Computed values

## F on O's site in amorphous InGaZnO4 (cooled at 3 K/ps), at an O site originally bonded to Ga at 1.85 Å, Zn at 1.97 Å, Zn at 2.14 Å, In at 2.21 Å
HSE06 results
remark: a learned potential made the glass; not checked against measurements; one site in one model
O-vacancy filling reaction energy vs. ½F<sub>2</sub> (q<sub>empty</sub> = 0, q<sub>filled</sub> = +1, E<sub>F</sub> at CBM, favorable below zero): -4.51 eV
O-vacancy filling reaction energy vs. ½F<sub>2</sub> (q<sub>empty</sub> = +2, q<sub>filled</sub> = +1, E<sub>F</sub> at CBM, favorable below zero): -4.66 eV